Simulation summary

1. PtAu (Cmmm), (100) surface, 8.3 Å film: PBEsol (remark: doubtful) density of states N(E) averaged over approximately E_F ± 0.2 eV 1.003 states/eV per atom
2. PtAuCuIn (I-4m2), (100) slab, d_slab = 6.0 Å: PBEsol (remark: doubtful) density of states N(E) averaged over approximately E_F ± 0.2 eV 0.444 states/eV per atom
3. ThIrSi3 (I4mm), (100) surface, 6.4 Å film: TASK density of states N(E) averaged over approximately E_F ± 0.2 eV 0.509 states/eV per atom
4. Sn3Ge4C (P3m1): WC density of states N(E) averaged over approximately E_F ± 0.2 eV 0.110 states/eV per atom
5. Ba2Sr6Au (Fm-3m), (111) slab, d_slab = 7.0 Å: PBEsol (remark: doubtful) density of states N(E) averaged over approximately E_F ± 0.2 eV 1.141 states/eV per atom
6. IrRh (Pmmn): LDA density of states N(E) averaged over approximately E_F ± 0.2 eV 1.039 states/eV per atom
7. YNbAsO (P4/nmm), (100) slab, d_slab = 7.9 Å: PBEsol density of states N(E) averaged over approximately E_F ± 0.2 eV 0.531 states/eV per atom
8. YMn2PN (Cmcm), (100) slab, d_slab = 5.4 Å: r2SCAN+rVV10 density of states N(E) averaged over approximately E_F ± 0.2 eV 0.524 states/eV per atom, spin polarisation in the vicinity of the Fermi level -3.43 %, largest on-site spin moment 3.099 Bohr magnetons
9. Ba2PdGa2, thin film exposing the (001) face, ~11 Å thick, indexed on the ordered crystal's axes, outermost Ga replaced by In: HSE06 density of states N(E) averaged over approximately E_F ± 0.2 eV 0.722 states/eV per atom
10. MoB (molybdenum monoboride), thin film exposing the (100) face, thickness ~8 Å, Fe replacing the outermost Mo atoms: optB86b-vdW density of states N(E) averaged over approximately E_F ± 0.2 eV 0.497 states/eV per atom, spin polarisation in the vicinity of the Fermi level -31.26 %, largest on-site spin moment 1.850 Bohr magnetons
11. Au2Al (Fm-3m), (110) slab, d_slab = 12.7 Å: HSE03 (remark: doubtful) density of states N(E) averaged over approximately E_F ± 0.2 eV 0.397 states/eV per atom
12. Co2ZnSi (Fm-3m): vdW-DF-cx (remark: doubtful: the average over energy may be far from the value at the Fermi level itself, and can even change the other way) density of states N(E) averaged over approximately E_F ± 0.2 eV 0.690 states/eV per atom
13. Pt3Cu2 (P-3m1): BEEF-vdW density of states N(E) averaged over approximately E_F ± 0.2 eV 0.770 states/eV per atom
14. TaNb2Si2 (P4/mbm), (101) slab, d_slab = 12.3 Å: SOGGA density of states N(E) averaged over approximately E_F ± 0.2 eV 0.606 states/eV per atom
15. NaCl-type neptunium monotelluride: PBEsol density of states N(E) averaged over approximately E_F ± 0.2 eV 4.188 states/eV per atom, mean Fermi velocity ⟨v_F⟩ 0.852 10⁵ m/s, spin polarisation in the vicinity of the Fermi level 89.87 %, largest on-site spin moment 3.890 Bohr magnetons
16. Sc3MnAl3Si2 (P-62m), (10-10) slab, d_slab = 11.4 Å: HSE06 (remark: not the ground state) density of states N(E) averaged over approximately E_F ± 0.2 eV 0.331 states/eV per atom, spin polarisation in the vicinity of the Fermi level -41.00 %, largest on-site spin moment 3.531 Bohr magnetons